Computed values

Crystal, Case, Theory, Remark, Segregation energy from the same defect in bulk Si (negative if bound) [eV]
diffusion of the pair of substitutional Ge and a vacancy on Si sites along the Σ19 (331)[1-10] symmetric tilt grain boundary in diamond-cubic Si, charge 0, r²SCAN, not checked against measurements; not relaxed in its magnetic state, -1.09